First-principles data

[r²SCAN] Cu4Ga3 (R-3, no. 148): orbital-resolved DOS at E_F for Cu 3d (eV⁻¹ per Cu atom) = 0.094, orbital-resolved DOS at E_F for Ga 4s (eV⁻¹ per Ga atom) = 0.16, orbital-resolved DOS at E_F for Ga 4p (eV⁻¹ per Ga atom) = 0.25
[r²SCAN] MoCr5Ge2 (P-4m2): orbital-resolved DOS at E_F for Mo 4d (eV⁻¹ per Mo atom) = 0.47, orbital-resolved DOS at E_F for Cr 3d (eV⁻¹ per Cr atom) = 0.94, orbital-resolved DOS at E_F for Ge 4s (eV⁻¹ per Ge atom) = 0.009, orbital-resolved DOS at E_F for Ge 4p (eV⁻¹ per Ge atom) = 0.093
[r²SCAN] NbFeGe (Amm2, no. 38): orbital-resolved DOS at E_F for Nb 4d (eV⁻¹ per Nb atom) = 0.70, orbital-resolved DOS at E_F for Fe 3d (eV⁻¹ per Fe atom) = 0.65, orbital-resolved DOS at E_F for Ge 4s (eV⁻¹ per Ge atom) = 0.011, orbital-resolved DOS at E_F for Ge 4p (eV⁻¹ per Ge atom) = 0.11
[r²SCAN] Ti2AgN (R-3m): orbital-resolved DOS at E_F for Ti 3d (eV⁻¹ per Ti atom) = 0.47, orbital-resolved DOS at E_F for Ag 4d (eV⁻¹ per Ag atom) = 0.048, orbital-resolved DOS at E_F for N 2p (eV⁻¹ per N atom) = 0.031
[r²SCAN] ordered LaGe1.5Si0.5 (Pmm2, no. 25): orbital-resolved DOS at E_F for La 5d (eV⁻¹ per La atom) = 0.60, orbital-resolved DOS at E_F for La 4f (eV⁻¹ per La atom) = 0.15, orbital-resolved DOS at E_F for Ge 4s (eV⁻¹ per Ge atom) = 0.085, orbital-resolved DOS at E_F for Ge 4p (eV⁻¹ per Ge atom) = 0.31, orbital-resolved DOS at E_F for Si 3p (eV⁻¹ per Si atom) = 0.29
[r²SCAN] Y2Ni15Ru2 (R-3m, no. 166): orbital-resolved DOS at E_F for Y 4d (eV⁻¹ per Y atom) = 0.33, orbital-resolved DOS at E_F for Ni 3d (eV⁻¹ per Ni atom) = 0.94, orbital-resolved DOS at E_F for Ru 4d (eV⁻¹ per Ru atom) = 0.97
[r²SCAN] LaSeS (P4/nmm, no. 129): orbital-resolved DOS at E_F for La 5d (eV⁻¹ per La atom) = 0.088, orbital-resolved DOS at E_F for La 4f (eV⁻¹ per La atom) = 0.027, orbital-resolved DOS at E_F for Se 4p (eV⁻¹ per Se atom) = 0.30, orbital-resolved DOS at E_F for S 3p (eV⁻¹ per S atom) = 0.013
[r²SCAN+rVV10] BaLaS2 (R-3m): orbital-resolved DOS at E_F for Ba 5d (eV⁻¹ per Ba atom) = 0.51, orbital-resolved DOS at E_F for La 5d (eV⁻¹ per La atom) = 0.80, orbital-resolved DOS at E_F for La 4f (eV⁻¹ per La atom) = 0.14, orbital-resolved DOS at E_F for S 3p (eV⁻¹ per S atom) = 0.049
[r²SCAN] La3Mg3Al8 (Immm, no. 71): orbital-resolved DOS at E_F for La 5d (eV⁻¹ per La atom) = 0.82, orbital-resolved DOS at E_F for La 4f (eV⁻¹ per La atom) = 0.077, orbital-resolved DOS at E_F for Al 3p (eV⁻¹ per Al atom) = 0.26
[r²SCAN] Y3CrAl3Si2 (P-62m, no. 189): orbital-resolved DOS at E_F for Y 4d (eV⁻¹ per Y atom) = 0.35, orbital-resolved DOS at E_F for Cr 3d (eV⁻¹ per Cr atom) = 0.56, orbital-resolved DOS at E_F for Al 3p (eV⁻¹ per Al atom) = 0.15, orbital-resolved DOS at E_F for Si 3p (eV⁻¹ per Si atom) = 0.089
[r²SCAN] Mg3Ru2Ga3 (P-62m, no. 189): orbital-resolved DOS at E_F for Ru 4d (eV⁻¹ per Ru atom) = 0.94, orbital-resolved DOS at E_F for Ga 4s (eV⁻¹ per Ga atom) = 0.049, orbital-resolved DOS at E_F for Ga 4p (eV⁻¹ per Ga atom) = 0.42
[r²SCAN] Zr5Pb3Sn (P63/mcm, no. 193): orbital-resolved DOS at E_F for Zr 4d (eV⁻¹ per Zr atom) = 0.73, orbital-resolved DOS at E_F for Pb 6s (eV⁻¹ per Pb atom) = 0.009, orbital-resolved DOS at E_F for Pb 6p (eV⁻¹ per Pb atom) = 0.10, orbital-resolved DOS at E_F for Sn 5s (eV⁻¹ per Sn atom) = 0.012, orbital-resolved DOS at E_F for Sn 5p (eV⁻¹ per Sn atom) = 0.22
[r²SCAN] AgRuSbO6 (C2/c): orbital-resolved DOS at E_F for Ag 4d (eV⁻¹ per Ag atom) = 0.054, orbital-resolved DOS at E_F for Ru 4d (eV⁻¹ per Ru atom) = 0.041, orbital-resolved DOS at E_F for Sb 5s (eV⁻¹ per Sb atom) = 0.001, orbital-resolved DOS at E_F for Sb 5p (eV⁻¹ per Sb atom) = 0.002, orbital-resolved DOS at E_F for O 2p (eV⁻¹ per O atom) = 0.020
[r²SCAN+rVV10] Pd2RhTe6 (C2/m, no. 12): orbital-resolved DOS at E_F for Pd 4d (eV⁻¹ per Pd atom) = 0.37, orbital-resolved DOS at E_F for Rh 4d (eV⁻¹ per Rh atom) = 0.38, orbital-resolved DOS at E_F for Te 5s (eV⁻¹ per Te atom) = 0.042, orbital-resolved DOS at E_F for Te 5p (eV⁻¹ per Te atom) = 0.35
[r²SCAN] Sr2PdIn3 (P63/mmc, no. 194): orbital-resolved DOS at E_F for Sr 4d (eV⁻¹ per Sr atom) = 0.39, orbital-resolved DOS at E_F for Pd 4d (eV⁻¹ per Pd atom) = 0.22, orbital-resolved DOS at E_F for In 5s (eV⁻¹ per In atom) = 0.059, orbital-resolved DOS at E_F for In 5p (eV⁻¹ per In atom) = 0.42
[r²SCAN] FeNiPt (Cc): orbital-resolved DOS at E_F for Fe 3d (eV⁻¹ per Fe atom) = 0.59, orbital-resolved DOS at E_F for Ni 3d (eV⁻¹ per Ni atom) = 0.77, orbital-resolved DOS at E_F for Pt 5d (eV⁻¹ per Pt atom) = 0.32
[r²SCAN] FeNiGaAl (F-43m, no. 216): orbital-resolved DOS at E_F for Fe 3d (eV⁻¹ per Fe atom) = 0.98, orbital-resolved DOS at E_F for Ni 3d (eV⁻¹ per Ni atom) = 0.30, orbital-resolved DOS at E_F for Ga 4s (eV⁻¹ per Ga atom) = 0.015, orbital-resolved DOS at E_F for Ga 4p (eV⁻¹ per Ga atom) = 0.16, orbital-resolved DOS at E_F for Al 3p (eV⁻¹ per Al atom) = 0.15
[r²SCAN] La2YZrP4 (P2/m, no. 10): orbital-resolved DOS at E_F for La 5d (eV⁻¹ per La atom) = 0.28, orbital-resolved DOS at E_F for La 4f (eV⁻¹ per La atom) = 0.062, orbital-resolved DOS at E_F for Y 4d (eV⁻¹ per Y atom) = 0.21, orbital-resolved DOS at E_F for Zr 4d (eV⁻¹ per Zr atom) = 0.54, orbital-resolved DOS at E_F for P 3p (eV⁻¹ per P atom) = 0.082
[r²SCAN] La8CoGa2 (C2/m, no. 12): orbital-resolved DOS at E_F for La 5d (eV⁻¹ per La atom) = 0.77, orbital-resolved DOS at E_F for La 4f (eV⁻¹ per La atom) = 0.092, orbital-resolved DOS at E_F for Co 3d (eV⁻¹ per Co atom) = 0.46, orbital-resolved DOS at E_F for Ga 4s (eV⁻¹ per Ga atom) = 0.021, orbital-resolved DOS at E_F for Ga 4p (eV⁻¹ per Ga atom) = 0.24
[r²SCAN] LaNiRhSbAs (P4/nmm, no. 129): orbital-resolved DOS at E_F for La 5d (eV⁻¹ per La atom) = 0.25, orbital-resolved DOS at E_F for La 4f (eV⁻¹ per La atom) = 0.054, orbital-resolved DOS at E_F for Ni 3d (eV⁻¹ per Ni atom) = 0.17, orbital-resolved DOS at E_F for Rh 4d (eV⁻¹ per Rh atom) = 0.68, orbital-resolved DOS at E_F for Sb 5s (eV⁻¹ per Sb atom) = 0.016, orbital-resolved DOS at E_F for Sb 5p (eV⁻¹ per Sb atom) = 0.23
[r²SCAN] Sc4SiTe (C2/c, no. 15): orbital-resolved DOS at E_F for Sc 3d (eV⁻¹ per Sc atom) = 0.66, orbital-resolved DOS at E_F for Si 3p (eV⁻¹ per Si atom) = 0.11, orbital-resolved DOS at E_F for Te 5s (eV⁻¹ per Te atom) = 0.010, orbital-resolved DOS at E_F for Te 5p (eV⁻¹ per Te atom) = 0.056
[r²SCAN] zinc (P63/mmc, no. 194): orbital-resolved DOS at E_F for Zn 3d (eV⁻¹ per Zn atom) = 0.004
[r²SCAN] Y2Co4AlGe3 (P-4m2): orbital-resolved DOS at E_F for Y 4d (eV⁻¹ per Y atom) = 0.65, orbital-resolved DOS at E_F for Co 3d (eV⁻¹ per Co atom) = 0.96, orbital-resolved DOS at E_F for Al 3p (eV⁻¹ per Al atom) = 0.45, orbital-resolved DOS at E_F for Ge 4s (eV⁻¹ per Ge atom) = 0.027, orbital-resolved DOS at E_F for Ge 4p (eV⁻¹ per Ge atom) = 0.33
[r²SCAN] Y3CoGa3 (C2/m, no. 12): orbital-resolved DOS at E_F for Y 4d (eV⁻¹ per Y atom) = 0.73, orbital-resolved DOS at E_F for Co 3d (eV⁻¹ per Co atom) = 0.82, orbital-resolved DOS at E_F for Ga 4s (eV⁻¹ per Ga atom) = 0.016, orbital-resolved DOS at E_F for Ga 4p (eV⁻¹ per Ga atom) = 0.27
[r²SCAN] Ti2Si (P63/mmc, no. 194): orbital-resolved DOS at E_F for Ti 3d (eV⁻¹ per Ti atom) = 0.15, orbital-resolved DOS at E_F for Si 3p (eV⁻¹ per Si atom) = 0.011
[r²SCAN] La3Tl2Sn5 (Cmmm): orbital-resolved DOS at E_F for La 5d (eV⁻¹ per La atom) = 0.53, orbital-resolved DOS at E_F for La 4f (eV⁻¹ per La atom) = 0.14, orbital-resolved DOS at E_F for Tl 6s (eV⁻¹ per Tl atom) = 0.071, orbital-resolved DOS at E_F for Tl 6p (eV⁻¹ per Tl atom) = 0.38, orbital-resolved DOS at E_F for Sn 5s (eV⁻¹ per Sn atom) = 0.061, orbital-resolved DOS at E_F for Sn 5p (eV⁻¹ per Sn atom) = 0.45
[r²SCAN] Y11Ag4In9 (Cmmm): orbital-resolved DOS at E_F for Y 4d (eV⁻¹ per Y atom) = 0.87, orbital-resolved DOS at E_F for Ag 4d (eV⁻¹ per Ag atom) = 0.062, orbital-resolved DOS at E_F for In 5s (eV⁻¹ per In atom) = 0.031, orbital-resolved DOS at E_F for In 5p (eV⁻¹ per In atom) = 0.31
[r²SCAN+rVV10] Nb2MoS6 (C2/m, no. 12): orbital-resolved DOS at E_F for Mo 4d (eV⁻¹ per Mo atom) = 0.76, orbital-resolved DOS at E_F for Nb 4d (eV⁻¹ per Nb atom) = 0.36, orbital-resolved DOS at E_F for S 3p (eV⁻¹ per S atom) = 0.19
[r²SCAN+rVV10] PdIrBr6 (C2/m): orbital-resolved DOS at E_F for Pd 4d (eV⁻¹ per Pd atom) = 0.24, orbital-resolved DOS at E_F for Ir 5d (eV⁻¹ per Ir atom) = 1.90, orbital-resolved DOS at E_F for Br 4p (eV⁻¹ per Br atom) = 0.40
[r²SCAN] ScV2Ru3 (P4/mmm, no. 123): orbital-resolved DOS at E_F for Sc 3d (eV⁻¹ per Sc atom) = 0.22, orbital-resolved DOS at E_F for V 3d (eV⁻¹ per V atom) = 1.29, orbital-resolved DOS at E_F for Ru 4d (eV⁻¹ per Ru atom) = 0.39
[r²SCAN] La2RhZn4Ga3 (P-4m2, no. 115): orbital-resolved DOS at E_F for La 5d (eV⁻¹ per La atom) = 0.64, orbital-resolved DOS at E_F for La 4f (eV⁻¹ per La atom) = 0.085, orbital-resolved DOS at E_F for Rh 4d (eV⁻¹ per Rh atom) = 0.71, orbital-resolved DOS at E_F for Zn 3d (eV⁻¹ per Zn atom) = 0.014, orbital-resolved DOS at E_F for Ga 4s (eV⁻¹ per Ga atom) = 0.037, orbital-resolved DOS at E_F for Ga 4p (eV⁻¹ per Ga atom) = 0.39
[r²SCAN] Zn8Ga2Al (C2/m): orbital-resolved DOS at E_F for Zn 3d (eV⁻¹ per Zn atom) = 0.009, orbital-resolved DOS at E_F for Ga 4s (eV⁻¹ per Ga atom) = 0.067, orbital-resolved DOS at E_F for Ga 4p (eV⁻¹ per Ga atom) = 0.33, orbital-resolved DOS at E_F for Al 3p (eV⁻¹ per Al atom) = 0.31